Relaxed structures from a DFT study of an O vacancy near the interface of amorphous Al2O3 on monolayer MoS2

They can include metastable forms and reference structures, such as a clean host or a free molecule. Learned potentials proposed many of the starting structures, and made any amorphous part.

A reaction's end (Al60H9Mo16O93S32, charge +1), relaxed in r2SCAN+rVV10:
210
Lattice="12.6898 0 0 0 10.9897 0 0 0 19.6064" pbc="T T T"
S 3.611 1.599 1.512
S 6.785 1.595 1.519
S 9.949 1.594 1.533
S 2.013 4.341 1.542
S 5.195 4.338 1.52
S 8.365 4.341 1.525
S 11.541 4.343 1.522
S 0.431 7.085 1.506
S 3.62 7.075 1.508
S 6.784 7.083 1.53
S 9.942 7.093 1.529
S 2.031 9.828 1.525
S 5.205 9.83 1.516
S 8.365 9.833 1.528
S 11.502 9.836 1.54
S 0.408 1.609 1.59
Mo 2.029 0.683 3.075
Mo 5.196 0.677 3.069
Mo 8.361 0.675 3.084
Mo 11.525 0.671 3.103
Mo 0.43 3.447 3.113
Mo 3.609 3.425 3.083
Mo 6.779 3.423 3.083
Mo 9.955 3.433 3.084
Mo 2.025 6.18 3.07
Mo 5.196 6.164 3.082
Mo 8.365 6.168 3.086
Mo 11.539 6.176 3.073
Mo 0.417 8.913 3.065
Mo 3.624 8.903 3.065
Mo 6.784 8.917 3.085
Mo 9.942 8.921 3.099
S 3.617 1.586 4.621
S 6.773 1.59 4.64
S 9.943 1.602 4.643
S 5.193 4.334 4.645
S 8.364 4.336 4.647
S 2.03 4.365 4.646
S 11.529 4.367 4.638
S 0.437 7.09 4.631
S 3.611 7.084 4.634
S 6.778 7.085 4.646
S 9.954 7.085 4.644
S 2.017 9.811 4.583
S 5.191 9.836 4.632
S 11.54 9.827 4.65
S 0.439 1.596 4.652
S 8.358 9.838 4.654
H 2.111 10.63 6.507
H 8.442 6.939 6.844
H 9.269 2.1 7.14
H 3.337 2.374 7.24
O 2.361 2.658 7.272
O 11.36 3.63 7.412
O 2.415 10.907 7.388
O 10.589 9.182 7.703
O 12.446 0.669 7.806
O 4.801 2.066 7.753
O 11.686 6.625 7.843
O 8.581 6.911 7.803
O 0.819 8.939 7.835
O 9.616 1.671 7.929
Al 1.47 1.317 8.122
O 6.696 4.576 8.059
O 3.877 4.799 8.138
O 1.096 5.38 8.138
Al 12.062 9.922 8.184
Al 11.443 2.125 8.252
Al 12.01 4.93 8.329
Al 0.826 7.186 8.273
O 2.79 7.596 8.277
Al 10.266 7.605 8.27
Al 5.282 3.636 8.396
Al 2.628 9.395 8.415
O 4.638 9.881 8.428
Al 2.195 4.035 8.451
Al 5.232 0.613 8.63
Al 7.18 6.083 8.669
O 5.667 7.128 8.653
Al 3.986 6.43 8.778
O 6.904 0.993 9.029
O 0.596 2.769 9.026
Al 8.574 1.372 9.347
Al 5.628 8.745 9.391
O 2.423 1.148 9.618
O 11.039 2.005 10.024
O 10.15 7.323 10.014
O 0.39 7.424 10.013
O 12.09 9.945 9.985
O 9.442 0.093 10.212
O 5.255 3.423 10.201
O 2.579 3.784 10.172
O 2.3 9.704 10.185
O 7.002 9.324 10.291
O 7.679 6.203 10.381
O 4.926 0.605 10.454
O 3.658 6.204 10.548
Al 1.536 2.365 10.588
O 7.983 2.542 10.589
Al 11.658 3.581 10.646
Al 11.31 0.344 10.81
Al 6.183 1.953 10.844
Al 3.212 0.229 10.923
Al 11.613 6.879 10.948
O 4.758 8.58 10.922
Al 0.732 9.014 10.852
Al 3.972 4.462 11.094
Al 8.328 10.122 11.135
H 0.959 5.942 11.185
O 0.32 0.865 11.356
Al 8.978 7.17 11.43
Al 3.504 7.622 11.654
O 0.411 3.278 11.787
Al 6.843 5.622 11.814
Al 5.718 9.925 11.8
Al 8.75 3.093 12.029
O 10.421 3.647 11.988
O 0.367 5.866 11.963
O 9.234 8.859 11.964
O 7.107 0.145 12.054
O 2.635 1.707 12.135
O 1.876 8.152 12.185
O 12.08 8.345 12.203
O 5.299 5.003 12.305
O 10.428 6.318 12.253
O 3.995 10.412 12.41
O 10.747 10.847 12.502
O 5.884 2.275 12.63
O 2.888 4.381 12.636
O 7.663 4.298 12.689
O 7.801 6.769 12.805
Al 0.776 1.556 12.891
Al 1.05 4.414 13.068
Al 10.665 9.146 13.133
O 8.827 1.798 13.185
Al 10.718 4.878 13.2
Al 0.674 7.286 13.171
O 4.037 7.152 13.336
O 6.248 8.988 13.254
Al 7.088 1.243 13.642
Al 3.218 2.711 13.608
Al 10.33 1.064 13.688
Al 6.075 3.809 13.707
O 1.432 0.061 13.782
Al 3.177 10.841 13.851
O 11.989 1.635 14.031
Al 3.454 5.589 14.009
O 1.461 2.888 14.112
O 12.173 4.49 14.143
O 1.615 5.887 14.129
Al 8.034 5.743 14.213
Al 4.923 8.396 14.228
O 9.49 4.723 14.4
O 4.33 3.887 14.499
O 9.493 8.605 14.546
O 12.27 7.251 14.592
O 3.743 1.31 14.664
O 6.888 2.627 14.843
Al 7.472 9.159 14.798
O 11.707 9.769 14.807
O 6.942 10.915 14.844
O 6.494 5.255 14.861
O 3.663 9.515 14.934
Al 0.284 10.94 15.085
O 9.789 0.463 15.206
Al 12.577 2.848 15.352
Al 0.085 5.717 15.589
O 6.028 8.262 15.571
O 3.665 5.899 15.813
O 8.393 6.572 15.818
Al 10.003 7.231 15.862
Al 12.567 8.381 15.993
Al 10.043 9.853 16.048
Al 9.871 4.397 16.122
O 1.145 9.639 16.142
O 0.48 1.307 16.227
O 10.801 2.879 16.218
Al 4.389 4.347 16.283
O 10.991 5.766 16.278
Al 4.073 1.451 16.421
O 0.642 4.161 16.395
Al 2.873 9.557 16.514
O 8.268 9.641 16.455
Al 7.006 2.755 16.62
O 0.972 7.014 16.634
Al 7.066 0.033 16.688
Al 9.858 1.438 16.677
Al 7.032 5.503 16.689
O 3.309 3.018 16.802
O 10.936 8.408 16.773
O 5.729 1.329 16.904
O 8.312 4.154 16.881
O 5.873 4.077 17.088
Al 2.65 6.641 17.115
O 2.982 0.229 17.201
O 8.17 1.453 17.151
Al 5.55 8.1 17.257
O 3.626 8.175 17.336
O 10.606 0.04 17.453
Al 1.919 3.849 17.579
Al 1.334 0.827 17.677
O 6.259 6.652 17.749
O 5.963 9.806 17.742
H 11.351 10.864 18.067
O 2.625 5.285 18.169
O 1.442 2.412 18.528
H 5.512 10.227 18.484
O 0.322 10.79 18.605
H 0.608 10.17 19.279
H 0.972 2.409 19.384

A reaction's end (Al60H9Mo16O93S32, charge +1), relaxed in HSE06+D3(BJ):
210
Lattice="12.6898 0 0 0 10.9897 0 0 0 19.6064" pbc="T T T"
S 3.753 1.667 1.604
S 6.923 1.665 1.61
S 10.092 1.663 1.614
S 2.16 4.409 1.622
S 5.336 4.407 1.606
S 8.507 4.41 1.606
S 11.686 4.414 1.604
S 3.76 7.148 1.598
S 0.579 7.159 1.593
S 6.922 7.154 1.612
S 10.085 7.165 1.608
S 2.17 9.901 1.611
S 5.343 9.904 1.605
S 8.506 9.904 1.611
S 11.649 9.9 1.626
S 0.556 1.675 1.667
Mo 5.335 0.747 3.144
Mo 8.504 0.745 3.149
Mo 2.171 0.752 3.143
Mo 3.752 3.494 3.149
Mo 6.923 3.496 3.149
Mo 10.098 3.505 3.146
Mo 2.168 6.248 3.138
Mo 5.336 6.234 3.148
Mo 8.509 6.237 3.146
Mo 11.683 6.249 3.133
Mo 0.564 8.984 3.137
Mo 3.763 8.976 3.137
Mo 6.925 8.99 3.149
Mo 11.669 0.739 3.16
Mo 0.575 3.514 3.17
Mo 10.084 8.989 3.161
S 2.162 9.886 4.642
S 0.576 1.664 4.689
S 3.751 1.659 4.676
S 6.918 1.663 4.688
S 10.094 1.673 4.676
S 2.171 4.43 4.689
S 5.336 4.405 4.688
S 8.511 4.409 4.689
S 11.677 4.442 4.673
S 0.578 7.158 4.676
S 3.752 7.153 4.682
S 6.922 7.155 4.684
S 10.097 7.153 4.682
S 5.335 9.904 4.682
S 8.501 9.907 4.697
S 11.68 9.896 4.692
H 1.972 10.755 6.606
H 8.366 7.018 6.831
H 8.791 1.593 6.95
H 3.143 2.331 7.37
O 2.187 2.672 7.414
O 11.304 3.541 7.394
O 2.188 10.976 7.52
O 10.554 9.123 7.745
O 12.25 0.682 7.829
O 9.291 1.54 7.764
O 4.681 2.108 7.8
O 11.645 6.531 7.799
O 8.536 6.919 7.776
O 0.728 8.909 7.88
Al 11.032 1.997 8.044
O 6.664 4.612 8.014
O 3.913 4.885 8.039
O 1.065 5.351 8.101
Al 12.022 4.836 8.231
Al 11.989 9.9 8.239
Al 1.211 1.384 8.28
Al 0.737 7.153 8.309
Al 10.243 7.529 8.266
O 2.714 7.613 8.322
Al 5.28 3.66 8.395
Al 2.309 4.168 8.377
O 4.518 9.952 8.41
Al 2.485 9.416 8.456
Al 7.119 6.121 8.631
O 5.622 7.198 8.589
Al 5.145 0.666 8.677
Al 3.974 6.489 8.765
O 6.807 1.109 9.126
O 0.387 2.793 9.313
Al 8.552 1.411 9.413
Al 5.484 8.791 9.36
O 2.214 1.163 9.722
O 10.603 1.911 9.782
H 11.573 4.773 9.879
O 10.114 7.215 9.982
O 0.249 7.343 10.017
O 12.046 9.97 10.046
O 2.69 3.868 10.063
O 5.279 3.473 10.195
O 2.142 9.711 10.224
O 9.27 10.956 10.175
O 7.572 6.21 10.343
O 6.827 9.372 10.268
O 4.801 0.635 10.467
O 3.713 6.209 10.521
Al 1.7 2.584 10.629
O 7.99 2.566 10.647
Al 11.798 2.881 10.735
Al 10.995 0.209 10.798
Al 6.186 1.961 10.841
Al 3.1 0.21 10.93
O 4.586 8.626 10.866
Al 0.617 8.884 10.874
Al 11.536 6.763 11.016
Al 4.021 4.506 11.105
Al 8.162 10.067 11.149
O 12.353 1.212 11.431
Al 8.879 7.124 11.371
Al 3.401 7.595 11.63
O 0.537 3.313 11.817
Al 6.802 5.606 11.801
Al 5.581 9.968 11.751
O 10.551 3.538 11.928
O 9.11 8.804 11.894
O 7.007 0.178 12.01
O 2.525 1.697 12.103
Al 8.828 3.127 12.055
O 1.738 8.012 12.142
O 12.557 5.726 12.221
O 10.199 6.251 12.187
O 11.957 8.292 12.203
O 5.28 4.999 12.331
O 3.876 10.411 12.391
O 10.544 10.754 12.516
O 5.839 2.289 12.606
O 2.876 4.354 12.598
O 7.674 4.303 12.658
O 7.695 6.774 12.773
Al 0.666 1.617 12.866
Al 1 4.456 13.096
Al 10.931 4.903 13.054
Al 0.515 7.147 13.143
Al 10.529 9.069 13.096
O 8.815 1.797 13.175
O 6.162 9.023 13.168
O 3.983 7.15 13.287
Al 7.059 1.243 13.597
Al 3.16 2.705 13.605
O 1.318 0.047 13.651
Al 10.285 1.016 13.696
Al 6.053 3.793 13.691
Al 3.063 10.823 13.83
Al 3.432 5.575 13.965
O 11.947 1.56 14.076
O 1.433 2.868 14.119
Al 8.088 5.667 14.097
O 1.599 5.889 14.072
Al 4.872 8.405 14.152
O 12.17 4.366 14.278
O 9.607 4.709 14.264
O 4.302 3.86 14.474
O 9.421 8.587 14.498
O 3.66 1.28 14.626
O 12.142 7.161 14.617
Al 7.441 9.134 14.741
O 6.856 2.593 14.799
O 6.528 5.214 14.793
O 11.662 9.723 14.786
O 6.936 10.894 14.778
O 3.602 9.498 14.876
Al 0.205 10.945 15.016
O 9.748 0.421 15.208
Al 12.547 2.827 15.376
O 5.989 8.245 15.476
Al 0 5.646 15.661
O 8.431 6.496 15.712
O 3.641 5.866 15.762
Al 10.037 7.15 15.78
Al 12.52 8.365 15.939
Al 9.861 4.339 16.004
Al 9.987 9.8 16.021
O 1.112 9.62 16.066
O 0.471 1.267 16.207
O 10.771 2.82 16.221
Al 4.372 4.323 16.25
O 10.955 5.691 16.337
Al 4.041 1.417 16.371
O 8.211 9.603 16.41
O 0.628 4.115 16.459
Al 2.83 9.518 16.459
Al 7.034 0.005 16.621
Al 6.987 2.727 16.565
Al 7.048 5.469 16.578
O 0.939 6.988 16.595
Al 9.819 1.395 16.671
O 10.888 8.361 16.728
O 5.697 1.291 16.837
O 3.31 2.987 16.779
O 8.3 4.098 16.764
O 5.867 4.055 17.029
O 8.126 1.416 17.125
Al 2.62 6.603 17.053
O 2.965 0.182 17.157
Al 5.535 8.062 17.164
O 3.599 8.137 17.265
O 10.554 10.978 17.449
Al 1.326 0.781 17.642
Al 1.935 3.806 17.582
O 6.277 6.628 17.634
O 5.923 9.764 17.673
H 11.305 10.819 18.045
O 2.636 5.262 18.127
H 5.443 10.188 18.387
O 1.488 2.351 18.525
O 0.338 10.757 18.604
H 0.64 10.168 19.292
H 1.036 2.34 19.384

A reaction's end (Al60H9Mo16O93S32, charge +1), relaxed in HSE06+D3(BJ):
210
Lattice="12.6898 0 0 0 10.9897 0 0 0 19.6064" pbc="T T T"
S 0.421 7.173 1.55
S 0.398 1.703 1.625
S 3.602 1.69 1.555
S 6.773 1.687 1.561
S 9.938 1.685 1.575
S 2 4.428 1.584
S 5.182 4.428 1.563
S 8.354 4.432 1.569
S 11.531 4.433 1.567
S 3.607 7.163 1.554
S 6.772 7.172 1.573
S 9.932 7.184 1.575
S 2.02 9.919 1.567
S 5.195 9.919 1.557
S 8.355 9.924 1.571
S 11.493 9.927 1.582
Mo 2.018 0.775 3.095
Mo 5.185 0.766 3.091
Mo 8.349 0.767 3.106
Mo 11.515 0.763 3.123
Mo 0.419 3.535 3.136
Mo 3.597 3.514 3.106
Mo 6.767 3.513 3.106
Mo 9.944 3.524 3.108
Mo 2.014 6.267 3.095
Mo 5.183 6.253 3.106
Mo 8.353 6.258 3.111
Mo 11.53 6.265 3.097
Mo 0.407 9.003 3.087
Mo 3.612 8.993 3.088
Mo 6.773 9.008 3.107
Mo 9.932 9.013 3.122
S 3.606 1.674 4.623
S 6.76 1.68 4.641
S 9.931 1.691 4.644
S 5.18 4.423 4.646
S 8.353 4.425 4.649
S 11.519 4.458 4.642
S 0.428 7.181 4.632
S 3.598 7.175 4.638
S 6.765 7.175 4.647
S 9.946 7.176 4.646
S 2.006 9.906 4.582
S 5.18 9.926 4.634
S 11.531 9.919 4.649
S 0.428 1.684 4.652
S 2.019 4.45 4.65
S 8.346 9.931 4.655
H 2.1 10.589 6.535
H 8.393 6.79 6.788
H 9.277 2.152 7.167
H 3.336 2.334 7.27
O 2.368 2.618 7.301
O 11.401 3.575 7.388
O 2.38 10.862 7.42
O 8.578 6.843 7.736
O 10.607 9.157 7.714
O 4.815 2.033 7.787
O 11.71 6.551 7.755
O 12.44 0.637 7.853
O 9.603 1.698 7.946
O 0.81 8.889 7.882
Al 10.297 7.541 8.049
Al 1.464 1.288 8.15
O 6.691 4.562 8.073
O 3.888 4.769 8.145
O 1.123 5.344 8.15
Al 12.074 9.891 8.234
Al 11.444 2.1 8.272
Al 12.06 4.867 8.294
Al 0.843 7.138 8.318
O 2.784 7.568 8.323
Al 5.289 3.605 8.425
O 4.626 9.884 8.447
Al 2.219 3.999 8.474
Al 2.599 9.368 8.46
O 5.654 7.122 8.639
Al 5.231 0.604 8.697
Al 7.143 6.077 8.664
Al 3.984 6.394 8.795
O 0.601 2.756 9.048
O 6.896 1.061 9.149
Al 8.601 1.435 9.396
Al 5.583 8.727 9.4
O 2.413 1.098 9.636
H 10.046 6.089 9.736
O 10.126 7.061 9.848
O 11.037 2.003 10.039
O 0.312 7.361 10.021
O 12.072 9.905 10.023
O 9.442 0.1 10.183
O 5.283 3.393 10.218
O 2.623 3.714 10.169
O 2.258 9.656 10.226
O 6.968 9.326 10.261
O 7.649 6.207 10.382
O 4.922 0.548 10.508
Al 1.552 2.335 10.608
O 8.055 2.604 10.633
O 3.707 6.155 10.551
Al 11.695 3.564 10.668
Al 11.32 0.335 10.82
Al 3.183 0.186 10.95
Al 6.245 1.933 10.856
O 4.72 8.557 10.921
Al 0.699 8.921 10.879
Al 3.977 4.418 11.106
Al 11.675 6.762 11.051
Al 8.301 10.14 11.074
O 0.313 0.859 11.361
Al 8.837 7.187 11.496
Al 3.466 7.569 11.645
O 0.442 3.254 11.783
Al 6.808 5.593 11.821
O 9.247 8.852 11.819
Al 5.68 9.96 11.766
O 7.122 0.162 12.013
O 10.496 3.704 12.009
O 2.638 1.671 12.14
Al 8.833 3.151 12.077
O 10.247 6.347 12.15
O 1.804 8 12.161
O 12.039 8.292 12.206
O 5.296 4.949 12.315
O 12.595 5.723 12.255
O 3.954 10.363 12.417
O 10.721 10.825 12.482
O 5.933 2.27 12.62
O 2.881 4.348 12.633
O 7.702 4.332 12.712
O 7.677 6.798 12.812
Al 0.79 1.53 12.898
Al 1.016 4.401 13.073
Al 10.938 5.018 13.132
Al 10.645 9.131 13.097
O 8.873 1.819 13.191
Al 0.593 7.146 13.175
O 6.229 9.027 13.208
O 4.034 7.129 13.317
Al 7.128 1.245 13.617
Al 3.207 2.696 13.609
Al 10.35 1.038 13.685
Al 6.085 3.787 13.707
O 1.431 0.029 13.775
Al 3.166 10.832 13.855
O 12.012 1.56 14.037
Al 3.443 5.563 13.988
O 1.467 2.851 14.107
O 1.613 5.861 14.094
Al 8.066 5.717 14.165
Al 4.912 8.404 14.169
O 12.185 4.364 14.289
O 9.631 4.863 14.329
O 4.342 3.854 14.482
O 9.463 8.611 14.462
O 12.167 7.139 14.618
O 3.746 1.293 14.651
O 6.912 2.608 14.82
O 6.523 5.227 14.834
Al 7.465 9.149 14.753
O 11.721 9.704 14.755
O 6.964 10.91 14.799
O 3.655 9.496 14.913
Al 0.262 10.913 15.059
O 9.799 0.409 15.181
Al 12.584 2.817 15.356
O 6.019 8.25 15.504
Al 0.045 5.629 15.665
O 3.655 5.848 15.788
O 8.412 6.567 15.763
Al 10.056 7.138 15.79
Al 9.902 4.351 16.041
Al 12.549 8.338 15.951
Al 10.012 9.793 16.006
O 1.126 9.597 16.125
O 0.474 1.264 16.221
O 10.789 2.817 16.187
Al 4.417 4.316 16.255
Al 4.08 1.42 16.403
O 10.995 5.698 16.378
O 8.247 9.613 16.41
O 0.663 4.096 16.456
Al 2.856 9.519 16.481
Al 7.065 0.012 16.64
Al 9.857 1.384 16.65
Al 7.027 2.735 16.585
Al 7.061 5.486 16.629
O 0.967 6.973 16.598
O 10.911 8.362 16.714
O 3.347 2.993 16.802
O 8.334 4.127 16.784
O 5.738 1.302 16.869
O 8.173 1.423 17.121
O 5.902 4.056 17.06
Al 2.646 6.598 17.081
O 2.981 0.19 17.169
Al 5.551 8.07 17.188
O 3.62 8.136 17.288
O 10.591 10.97 17.426
Al 1.964 3.807 17.596
Al 1.34 0.788 17.657
O 6.271 6.632 17.679
O 5.957 9.77 17.693
H 11.342 10.817 18.028
O 2.634 5.268 18.163
H 5.514 10.179 18.441
O 1.508 2.354 18.537
O 0.324 10.781 18.611
H 0.62 10.169 19.281
H 1.006 2.356 19.369
